{"formula": "Na2CdSnO4", "sg": "P-6m2", "xc": "MACE-MPA-0 (machine-learned potential)", "shear modulus (Hill average) [GPa]": 22.45, "Young's modulus (Hill average) [GPa]": 60.29, "elastic constant C11 [GPa]": 112.7, "elastic constant C12 [GPa]": 89.27, "elastic constant C13 [GPa]": 31.23, "elastic constant C33 [GPa]": 80.26}
{"formula": "trigonal InGaAl₂Sb₄", "sg": "P3m1", "xc": "PBEsol", "remark": "doubtful", "shear modulus (Hill average) [GPa]": 19.48, "Young's modulus (Hill average) [GPa]": 51.60, "elastic constant C11 [GPa]": 75.58, "elastic constant C12 [GPa]": 44.69, "elastic constant C13 [GPa]": 24.64, "elastic constant C33 [GPa]": 101.5}
{"formula": "cubic SrHfO₃", "sg": "Pm3̄m", "xc": "PBEsol", "shear modulus (Hill average) [GPa]": 103.4, "Young's modulus (Hill average) [GPa]": 258.7, "elastic constant C11 [GPa]": 368.6, "elastic constant C12 [GPa]": 74.72, "elastic constant C44 [GPa]": 81.52, "experiment": "SrHfO3 (orthorhombic perovskite, Pnma): shear modulus = 87.9 GPa (ceramic, 298 K, 91% dense, ultrasonic pulse-echo), Young's modulus = 220 GPa (ceramic, 298 K, 91% dense, ultrasonic pulse-echo)"}
{"formula": "monoclinic Ti₂ZrMoC₄", "sg": "C2/m", "xc": "PET-OMat-S (machine-learned potential)", "shear modulus (Hill average) [GPa]": 172.1, "Young's modulus (Hill average) [GPa]": 422.3, "Poisson's ratio (Hill average)": 0.227, "longitudinal speed of sound in a polycrystal [km/s]": 8.776, "transverse speed of sound in a polycrystal [km/s]": 5.218, "elastic Debye temperature [K]": 776.6}
{"formula": "monoclinic Ga₄PAs₂Sb", "sg": "Pm", "xc": "PBE", "remark": "doubtful", "shear modulus (Hill average) [GPa]": 37.39, "Young's modulus (Hill average) [GPa]": 91.15, "Poisson's ratio (Hill average)": 0.219, "Vickers hardness (empirical estimate) [GPa]": 5.646, "longitudinal speed of sound in a polycrystal [km/s]": 4.588, "transverse speed of sound in a polycrystal [km/s]": 2.752}
{"formula": "cubic AgZn", "sg": "Pm3̄m", "case": "using the MnZn cell parameters", "xc": "PET-OMat-S (machine-learned potential)", "shear modulus (Hill average) [GPa]": 48.57, "Young's modulus (Hill average) [GPa]": 135.2, "elastic constant C11 [GPa]": 223.8, "elastic constant C12 [GPa]": 199.2, "elastic constant C44 [GPa]": 109.7, "Poisson's ratio (Hill average)": 0.391}
{"formula": "Pb2LaTaO6", "sg": "C2/m", "xc": "SevenNet-l3i5+D3(BJ) (machine-learned potential)", "shear modulus (Hill average) [GPa]": 36.04, "Young's modulus (Hill average) [GPa]": 97.32, "Poisson's ratio (Hill average)": 0.350, "longitudinal speed of sound in a polycrystal [km/s]": 4.189, "transverse speed of sound in a polycrystal [km/s]": 2.013, "elastic Debye temperature [K]": 270.2}
{"formula": "ilmenite ZnSnO₃", "xc": "rigid-ion Morse (force field)", "shear modulus (Hill average) [GPa]": 58.48, "Young's modulus (Hill average) [GPa]": 155.1, "elastic constant C11 [GPa]": 289.8, "elastic constant C12 [GPa]": 114.1, "elastic constant C13 [GPa]": 78.77, "elastic constant C33 [GPa]": 232.1}